Calculated properties

AlBP2 (space group P-4m2) | PBE (remark: doubtful: the cell and its end members may not have kept one structure) | mixing energy relative to AlP and BP in the F-43m structure: 262.6 meV atom⁻¹